Computed values

Calculations on SnMg2GeO6 (R3) with B1WC (remark: doubtful: it includes the strain energy of another functional's geometry) yield an energy relative to the composition-weighted average of MgGeO3 and MgSnO3 in their R-3 forms of 11.75 meV/atom.